{"compound": "isolated system of one neutral lithium atom and one neutral beryllium atom", "system": "lowest state found, referenced to the free atoms", "method": "scalar-relativistic CCSD(T)", "remark": "not checked against measurements", "interatomic potential at 1.2 Å [eV]": 5.700, "interatomic potential at 1.3 Å [eV]": 4.360, "interatomic potential at 1.4 Å [eV]": 3.266, "interatomic potential at 1.5 Å [eV]": 2.394, "interatomic potential at 1.6 Å [eV]": 1.720, "interatomic potential at 1.8 Å [eV]": 0.853}
{"compound": "HexSH adsorbed on bare β-Mo2N(001)", "system": "molecularly adsorbed at 0.69 per nm²", "method": "r2SCAN+rVV10", "remark": "the surface is metastable, as it has a lower form; at best metastable, as a reacted form is lower in r2SCAN+rVV10", "q_ads (Bader, net) [e]": -0.09, "work function shift upon adsorption [eV]": -0.82}
{"compound": "amorphous indium gallium oxide with an atomic In:Ga ratio of 3:1", "system": "In atom (neighbours O at 2.05, 2.14, 2.15, 2.19 and 2.19 Å; nearest metal Ga at 3.11 Å), undefected host, quenched structure no. 3", "method": "LAK ΔSCF on r2SCAN geometries", "remark": "not checked against measurements; a learned potential made the glass", "In 3d binding energy relative to the average for indium in the defect-free film [eV]": 0.36}
{"compound": "distorted cubic TaN(100) without adsorbates", "system": "Cl atom (bonded to Ta of the surface) of reacted SiMe3Cl (split into C3H9Si (on Ta) and Cl (on Ta)), 0.65 nm⁻² coverage", "method": "r2SCAN ΔSCF on r2SCAN+rVV10 geometries", "remark": "not checked against measurements; the thin slab distorts; the surface is metastable, as it has a lower form; the slab is probably too thin, so it may be 0.4 eV off; other products may be lower", "core-level Cl 2p3/2 binding-energy shift (relative to Cl bonded to Si in gaseous SiMe3Cl, after adding the adsorbate-free surface's work function) [eV]": -3.57, "initial-state part of the Cl 2p3/2 shift (relative to Cl bonded to Si in gaseous SiMe3Cl, after adding the adsorbate-free surface's work function) [eV]": -1.03, "final-state (screening) part of the Cl 2p3/2 shift (relative to Cl bonded to Si in gaseous SiMe3Cl, after adding the adsorbate-free surface's work function) [eV]": -2.54}
{"compound": "the aqueous cleavage of the Si-O bond of SiF3-OPO(OH)2 (a cluster model of phosphosilicate glass) by HF", "system": "3 further explicit waters, etchant at 1 mol/L, associative path", "method": "ωB97M-V/SMD//B3LYP-D4", "remark": "this method missed its lab check", "ΔG‡ at 25 °C (maximum rise in G from the reactants or any prior minimum) [kJ mol⁻¹]": 39.5, "log₁₀(k_TST/s⁻¹) per bond (25 °C, [etchant] = 1 M)": 5.9}
{"compound": "wurtzite GaN", "system": "lithium atom occupying a gallium lattice site, +1 charge state, S = 3/2, symmetry close to Cs", "method": "r2SCAN on HSE06 geometries", "remark": "a lower, rearranged state exists; the ground state is unsure", "total gallium spin population [electrons]": -0.10, "total lithium spin population [electrons]": 0.07, "total nitrogen spin population [electrons]": 3.02}
{"compound": "the gas-phase dissociative electron attachment e⁻ + TaCl5(NMe3) → TaCl5⁻ + NMe3", "method": "PBE0-D3(BJ)//ωB97X-D3(BJ)", "remark": "not checked against measurements", "thermochemical threshold at 0 K [eV]": -1.48}
{"compound": "cubic Al₂Y", "space_group": "Fd3̄m", "system": "Al-rich by 0.2 at.%", "method": "RPBE + dilute-defect thermodynamics", "remark": "the same calculation in r2SCAN missed its lab check on diffusion in compounds; a lower path may exist", "Ea = E_f + Em for diffusion by the Y interstitial mechanism at 300 °C, effective value [eV]": 7.20}
{"compound": "dissociation of adsorbed SiClI into adsorbed SiI and adsorbed Cl on the Si-terminated (021) surface of C49-TiSi₂ (indexed with a < c < b)", "method": "rev-vdW-DF2", "remark": "not checked against measurements", "reaction energy for separately adsorbed reactants and products [eV]": -0.73}
{"compound": "amorphous InGaZnO_x (In/Ga/Zn molar ratio 3/2/1)", "system": "O atom (neighbours In at 2.13 Å (which has 4 O), In at 2.25 Å (5 O), In at 2.27 Å (5 O), In at 2.39 Å (6 O), In at 2.63 Å (4 O); 3.08 Å from the defect) at an O vacancy holding one H (charge -1; as H on metal; the missing O was bonded to 2 In and 1 Zn; nearest metals In at 2.0 Å, Zn at 2.3 Å, In at 2.5 Å, Ga at 2.8 Å and Ga at 3.4 Å)", "method": "LAK on r2SCAN geometries", "remark": "such values missed their lab check; a learned potential made the glass; it may ionize in a larger cell; metals trap two of the electrons, and in HSE06 such forms are almost never as stable as charge +1; the sign means little, as η is near 1", "¹⁷O quadrupolar coupling constant C_Q [MHz]": -2.91, "asymmetry parameter of the nuclear quadrupole interaction": 0.97}
{"compound": "Pt single atom + V_S(top) + V_S(bottom), nearest pair, in free-standing 1T-TiS₂ monolayer", "system": "transition state for permeation through the layer", "method": "r2SCAN+rVV10", "sheet deformation energy [eV]": 0.40}
{"compound": "wurtzite AlN", "system": "cadmium atom occupying an aluminum lattice site, M_tot = 1 μ_B at q = 0, M_tot = 0 μ_B at q = -1", "method": "DD-r2SCAN", "remark": "such values missed their lab check", "PL FWHM (0 K, electron capture, initial charge 0) [eV]": 0.50, "emission FWHM at 0 K for hole capture in charge state -1 [eV]": 0.45}
{"compound": "dissociation step *CCHCHCHCCHCHC → *CHCHCHC + *CCHCHC on O/Rh(111) with 6.0 O atoms per nm² already on the surface", "system": "in-plane cell area 1.01 nm²", "method": "harmonic transition-state theory on optB88-vdW//rev-vdW-DF2", "remark": "the same calculation in rev-vdW-DF2 missed its lab check on clean surfaces' barriers; the layer rearranges into a higher form than its reference, and a lower one may exist; may be too fast, as any rise to the separated fragments isn't counted", "log10 of the reverse rate constant in s⁻¹ at 300 °C, per site at unit coverages": 6.1}
{"compound": "gas-phase dissociative ionization e⁻ + Al(dmae) → Al + dmae⁺ (rearranged) + 2 e⁻", "system": "dmae: 2-dimethylaminoethoxo", "method": "r2SCAN-D4//ωB97X-D3(BJ)", "remark": "not checked against measurements", "thermochemical threshold at 0 K [eV]": 10.13}
{"compound": "Si-Si scission by HF(aq) (Si model cluster: Si(OH)₃-SiH₂OH)", "system": "extra explicit waters: 3, etchant: 1 M, mechanism: associative", "method": "r2SCAN-D4/SMD//B3LYP-D4", "remark": "this method missed its lab check", "ΔG‡ at 25 °C (maximum rise in G from the reactants or any prior minimum) [kJ mol⁻¹]": 75.8, "log₁₀(k_TST/s⁻¹) per bond (25 °C, [etchant] = 1 M)": -0.5}
{"compound": "amorphous InGaZnO_x (In/Ga/Zn molar ratio 4/2/3)", "system": "O atom (bonded to 2 In, 1 Ga and 1 Zn; 2.77 Å from the defect) at an O vacancy holding one H (charge +1; as H on metal; the missing O was bonded to 2 In and 2 Zn; nearest metals In at 2.0 Å, Zn at 2.2 Å, In at 2.3 Å, Zn at 2.6 Å and In at 3.4 Å)", "method": "LAK on r2SCAN geometries", "remark": "such values missed their lab check; a learned potential made the glass", "¹⁷O quadrupolar coupling constant C_Q [MHz]": 3.29}